First-principles data

Cr₂MoV₃W₂ (No. 107) by MACE-MPA-0 (machine-learned potential) -> shear modulus (Hill average) 92.30 GPa, Young's modulus (Hill average) 251.1 GPa, highest zone-centre vibration of the computed cell 316.4 cm⁻¹, energy of mixing from WMo2Cr and WV2Cr in the P4mm structure -26.12 meV/atom, Poisson's ratio (Hill average) 0.360, longitudinal speed of sound in a polycrystal 6.290 km/s
BeHgS₂Se₂Zn₂ (No. 3), [001]–[010] shear strain: +3% by evGW@r2SCAN -> computed smallest direct gap 2.418 eV
Mn₂OSe (No. 122), at the lattice parameters of Zn₂OSe by DFT (LDA) -> net magnetic moment 2.31 μB per atom
Pt₄ScSr₂YZn₂ (No. 21) by MS0 -> formation energy -0.85 eV per atom
SbScSe₂Te (No. 8) by DFT (LDA) (remark: doubtful: it includes the strain energy of another functional's geometry) -> formation energy -0.91 eV per atom
CoTa₂V₃ (No. 166) by PET-OMat-S (machine-learned potential) (remark: without LO-TO splitting) -> highest zone-center phonon frequency 368 cm⁻¹
Au₆Bi₂In₃Sb (No. 1) by DFT-PBEsol -> formation energy -0.12 eV per atom
Al₃Hf₂W (No. 166), uniaxial strain ∥ [0001]: +1.5% by DFT (r2SCAN) -> volume 17.6 Å³ per atom
HgS₂Se₂Zn₃ (No. 156) by HSEsol -> computed smallest direct gap 1.671 eV
AgZn₂Zr (No. 123) by hybrid DFT (HSE06) -> density of states within about 0.2 eV of the Fermi level 0.460 states/eV per atom, mean Fermi velocity 6.696 10⁵ m/s
CuNiSiSr (No. 186) by hybrid DFT (HSE06) -> computed band gap 0.00 eV
Hf₆MoSi₄V (No. 12) by MACE-MPA-0 (machine-learned potential) (remark: doubtful: it relaxed to a cell whose proportions differ from the given one's by over 8%) -> highest zone-centre vibration of the computed cell 313.9 cm⁻¹, energy of mixing from Hf3MoSi2 and Hf3VSi2 in the Cmmm structure -0.176 meV/atom
N₃RuW₂ (No. 8) by rSCAN -> density of states within about 0.2 eV of the Fermi level 0.292 states/eV per atom
BaCuGe (P63/mmc) by hybrid DFT (HSE06) (remark: doubtful: it includes the strain energy of another functional's geometry) -> formation energy -0.37 eV per atom
CoAl2 (I4/mmm), on the lattice of RuAl2 by DFT (LDA) -> density of states within about 0.2 eV of the Fermi level 0.559 states/eV per atom, mean Fermi velocity 2.910 10⁵ m/s
BaS₃SeSrTi (No. 4) by WC (remark: doubtful: it includes the strain energy of another functional's geometry) -> energy of mixing from BaSrTiS4 and BaSrTiSe4 in the P21/m structure 9.011 meV/atom
LaZnSi (P63/mmc) by MS-PBEl -> density of states within about 0.2 eV of the Fermi level 0.676 states/eV per atom
CHf₂ (No. 164) by HSEsol -> density of states within about 0.2 eV of the Fermi level 0.466 states/eV per atom, mean Fermi velocity 4.382 10⁵ m/s
AuTa (No. 59) by rMS-RPBEl -> volume 17.3 Å³ per atom
Cl₈CsRb₃ (No. 8) by hybrid DFT (HSE06) -> computed smallest direct gap 3.361 eV
Li₂S₂Sr (No. 164), at the lattice parameters of Li₂SrSe₂ by DD-r2SCANH -> computed band gap 5.18 eV
CsI₂K₂ORb (No. 107) by PET-MAD-S 1.6 (machine-learned potential) -> volume 38.8 Å³ per atom
BaO₄SnSr (No. 63) by SevenNet-0 (machine-learned potential) (remark: without LO-TO splitting) -> highest zone-center phonon frequency 704 cm⁻¹
Au₂IrZn₃ (No. 123) by hybrid DFT (HSE06) -> lowest optical phonon at the zone centre (negative if imaginary) 51.10 cm⁻¹